* KCrP2S7 (space group C2): r2SCAN average spin moment m_s per Cr site including the moments it induces 3 μ_B